DFT results

DFT-HSE06 run on Sc2AgGa2 [P4/mbm], V_Sc[0], simulation box of 30 atoms finished: density of states within about 0.4 eV of the Fermi level = 0.510 states/eV per atom
DFT (LDA) run on Sc8C5 [C2/m], V_Sc[0] (site 3 of 3), supercell of 26 atoms, under scandium-rich conditions (remark: doubtful: it includes the strain energy of another functional's geometry) finished: formation energy = 4.51 eV